Computed values

r2SCAN gives a (11-20)-oriented HgMo3Te3 surface (No. 176) a ΔE_H* (r2SCAN) of 0.23 eV.

r2SCAN gives a (10-1)-oriented CuPd7S8 surface (No. 6) a ΔE_H* (r2SCAN) of -0.25 eV.

r2SCAN gives a (110)-oriented Ti3P-type Ta3Ge surface a ΔE_H* (r2SCAN) of -0.99 eV, a ΔE_S* (r2SCAN) of -2.60 eV and a r2SCAN adsorption energy of H relative to that of S of 1.61 eV.

r2SCAN predicts that the (11-20) surface of Zr3Te4 (P63/m) (slab: large) has a ΔE_H* (r2SCAN) of -1.07 eV, a ΔE_N* (r2SCAN) of -2.42 eV and a r2SCAN adsorption energy of H relative to that of N of 1.35 eV.

r2SCAN predicts that a (001)-oriented WNi6Ge surface (No. 123) (slab: large) has a ΔE_H* (r2SCAN) of -0.70 eV, a ΔE_Cl* (r2SCAN) of -1.95 eV and a r2SCAN adsorption energy of H relative to that of Cl of 1.26 eV.

r2SCAN gives a (001)-oriented Mn2CoAu surface (No. 129) (slab: large) a ΔE_H* (r2SCAN) of 0.19 eV, a ΔE_O* (r2SCAN) of 2.08 eV and a r2SCAN adsorption energy of H relative to that of O of -1.89 eV.

r2SCAN gives a (100)-oriented ScWC2 surface (No. 227) (slab: large) a ΔE_H* (r2SCAN) of -0.50 eV.

r2SCAN predicts that a (001)-oriented HfGe surface (No. 141) has a ΔE_H* (r2SCAN) of 0.30 eV.

r2SCAN gives the (110) surface of Ni16CuGa15 (Fm-3m) (slab: large) a ΔE_H* (r2SCAN) of -0.55 eV, a ΔE_Cl* (r2SCAN) of -1.18 eV and a r2SCAN adsorption energy of H relative to that of Cl of 0.63 eV.

r2SCAN gives a (0001)-oriented Ni3Ga2Ge surface (No. 191) (slab: large) a ΔE_H* (r2SCAN) of -0.64 eV, a ΔE_ads(CH3) at the r²SCAN level of 0.43 eV and a ΔE(H*) − ΔE(CH3*) computed with r2SCAN of -1.07 eV.

r2SCAN gives the (110) surface of Pd16Se7 (I-43m) a ΔE_H* (r2SCAN) of -0.44 eV, a ΔE_ads(CH3) at the r²SCAN level of 0.80 eV and a ΔE(H*) − ΔE(CH3*) computed with r2SCAN of -1.24 eV.

r2SCAN predicts that the (0001) surface of Ni3Ir2Zn4GeSb (P3m1) has a ΔE_H* (r2SCAN) of -0.77 eV, a ΔE_ads(CO) at the r²SCAN level of -2.39 eV and a ΔE(H*) − ΔE(CO*) computed with r2SCAN of 1.61 eV.

r2SCAN gives the (100) surface of Fe2CoNiP8 (P1) (slab: large) a ΔE_H* (r2SCAN) of -0.60 eV.

r2SCAN gives the (001) surface of LaTiN2 (Pmmn) (slab: large) a ΔE_H* (r2SCAN) of -0.80 eV, a ΔE_S* (r2SCAN) of -2.94 eV and a r2SCAN adsorption energy of H relative to that of S of 2.14 eV.

r2SCAN gives Cu6Sn5 (No. 12) (slab: large) a ΔE_H* (r2SCAN) of -0.26 eV, a ΔE_ads(CO) at the r²SCAN level of -0.89 eV and a ΔE(H*) − ΔE(CO*) computed with r2SCAN of 0.63 eV.

r2SCAN predicts that a (130)-oriented Ni3InC surface (No. 63) has a ΔE_H* (r2SCAN) of -0.35 eV.

r2SCAN predicts that Mg3Zr4N7 (No. 12) has a ΔE_H* (r2SCAN) of -0.07 eV.

r2SCAN gives a (011)-oriented TiSn2 surface (No. 70) (slab: large) a ΔE_H* (r2SCAN) of -0.03 eV, a ΔE_N* (r2SCAN) of -0.56 eV and a r2SCAN adsorption energy of H relative to that of N of 0.53 eV.

r2SCAN gives a (111)-oriented surface of CoN (cobalt mononitride) (No. 216) (slab: large) a ΔE_H* (r2SCAN) of -1.00 eV, a ΔE_S* (r2SCAN) of -0.94 eV and a r2SCAN adsorption energy of H relative to that of S of -0.06 eV.

r2SCAN predicts that a (001)-oriented Ru6PdPt6Cu3Au5 surface (No. 8) (slab: large) has a ΔE_H* (r2SCAN) of 0.16 eV, a ΔE_ads(OOH) at the r²SCAN level of 4.43 eV and a ΔE(H*) − ΔE(OOH*) computed with r2SCAN of -4.28 eV.

r2SCAN predicts that a (20-1)-oriented Cu2RuI5 surface (No. 8) (slab: large) has a ΔE_H* (r2SCAN) of 0.23 eV, a ΔE_ads(CO) at the r²SCAN level of -0.68 eV and a ΔE(H*) − ΔE(CO*) computed with r2SCAN of 0.91 eV.

r2SCAN predicts that a (0001)-oriented Co4Ni3Sn7 surface (No. 191) has a ΔE_H* (r2SCAN) of -0.64 eV, a ΔE_S* (r2SCAN) of -1.31 eV and a r2SCAN adsorption energy of H relative to that of S of 0.68 eV.

r2SCAN gives Pd2PtSi (No. 62) (slab: large) a ΔE_H* (r2SCAN) of -0.49 eV, a ΔE_S* (r2SCAN) of -0.92 eV and a r2SCAN adsorption energy of H relative to that of S of 0.43 eV.

r2SCAN predicts that a (001)-oriented HfZr2Pd3 surface (No. 99) (slab: large) has a ΔE_H* (r2SCAN) of -0.42 eV.

r2SCAN predicts that a (001)-oriented Nb2Ni5Cu surface (No. 25) has a ΔE_H* (r2SCAN) of -0.71 eV, a ΔE_N* (r2SCAN) of -1.03 eV and a r2SCAN adsorption energy of H relative to that of N of 0.32 eV.

r2SCAN gives Ni4Ga3Si (No. 146) (slab: large) (remark: −0.12 eV on another face) a ΔE_H* (r2SCAN) of -0.56 eV.

r2SCAN predicts that the (001) surface of NaSr3Fe8As8 (C2/m) (slab: large) has a ΔE_H* (r2SCAN) of 0.27 eV, a ΔE_ads(CO) at the r²SCAN level of -0.05 eV and a ΔE(H*) − ΔE(CO*) computed with r2SCAN of 0.32 eV.

r2SCAN predicts that a (101)-oriented NiIrGe2 surface (No. 31) has a ΔE_H* (r2SCAN) of -0.45 eV.

r2SCAN gives the (001) surface of Na4RuIr3Ge4 (P-42m) (slab: large) a ΔE_H* (r2SCAN) of -0.19 eV, a ΔE_ads(CO) at the r²SCAN level of -0.35 eV and a ΔE(H*) − ΔE(CO*) computed with r2SCAN of 0.16 eV.

r2SCAN predicts that a (0001)-oriented Fe10Al6B surface (No. 162) has a ΔE_H* (r2SCAN) of -0.52 eV, a ΔE_N* (r2SCAN) of -0.69 eV and a r2SCAN adsorption energy of H relative to that of N of 0.17 eV.

r2SCAN predicts that a (001)-oriented MoAs2Se surface (No. 2) (slab: large) (remark: relaxed again to a volume 9% larger than its try's) has a ΔE_H* (r2SCAN) of -0.57 eV, a ΔE_ads(OH) at the r²SCAN level of -0.36 eV and a ΔE(H*) − ΔE(OH*) computed with r2SCAN of -0.21 eV.

r2SCAN predicts that a (10-10)-oriented NiSn surface (No. 194) (slab: large) has a ΔE_H* (r2SCAN) of -0.62 eV, a ΔE_ads(CO) at the r²SCAN level of -1.61 eV and a ΔE(H*) − ΔE(CO*) computed with r2SCAN of 0.99 eV.